DFT results

formula & space group & system & functional & remark & electron work function [eV] \\
\hline
(110)-oriented Co$_{2}$CdSi surface & P4/mmm & 3.9 Å film & DFT (PBEsol) & - & 4.6 \\
(10$\bar{1}$0)-oriented Ni$_{2}$In$_{3}$ surface & P$\bar{3}$m1 & 7.5 Å film & DFT (LDA) & - & 4.4 \\
(11$\bar{2}$0)-oriented Sc$_{4}$CdPb surface & P$\bar{6}$m2 & 7.5 Å film & DFT (PBE) & - & 3.1 \\
(110)-oriented Ag$_{2}$Cu$_{2}$Al surface & I4mm & 8.4 Å film & DFT (PBEsol) & - & 4.6 \\
TiVO4 & Cmmm & (010) surface, 13.2 Å film & vdW-DF2 & - & 5.8 \\
(001)-oriented LiAg$_{2}$ surface & P2/m & 13.5 Å film & DFT (r2SCAN) & - & 3.3 \\
(010)-oriented TaW$_{2}$Mo$_{3}$ surface & Cmm2 & 9.0 Å film & vdW-DF-cx & - & 4.4 \\
(10$\bar{1}$1)-oriented GeBi$_{2}$S$_{2}$Te$_{2}$ surface & R$\bar{3}$m & 3.5 Å film & DFT (r2SCAN) & - & 4.4 \\
(100)-oriented Cr$_{2}$PAs surface & Pmn2$_{1}$ & 9.3 Å film & DFT (PBEsol) & doubtful & 4.5 \\
(11$\bar{2}$0)-oriented alpha-calcium digermanide surface & - & 6.0 Å film & DFT (PBE) & - & 3.5 \\
(100)-oriented Ru$_{3}$Ir surface & Imm2 & 4.0 Å film & DFT (PBEsol) & - & 4.7 \\
(100)-oriented Mg$_{3}$RuC$_{4}$ surface & Immm & 5.1 Å film & DFT (PBEsol) & - & 4.1 \\
RhSi & P21/c & (001) surface, 7.7 Å film & MS2 & - & 4.7 \\
(001)-oriented Be$_{3}$Cu surface & C2/m & 12.8 Å film & DFT (LDA) & - & 4.7 \\
(110)-oriented Zr$_{2}$CN surface & P4/mmm & 11.5 Å film & DFT (LDA) & - & 3.2 \\
(010)-oriented ZrTiSi$_{2}$ surface & Pmc2$_{1}$ & 5.1 Å film & DFT (PBEsol) & - & 4.0 \\